First-principles data

1. amorphous In-Ga-Zn oxide (In:Ga:Zn = 10:1:1), O atom (bonded to 4 In; 2.99 Å from the defect) at an O vacancy (charge 0; the missing O was bonded to 4 In; nearest metals In at 1.8 Å, In at 2.0 Å, In at 2.4 Å, In at 2.7 Å and In at 3.9 Å): DFT (r2SCAN) (remark: such values missed their lab check; a learned potential made the glass) NQCC C_Q for ¹⁷O 1.74 MHz, η_Q 0.72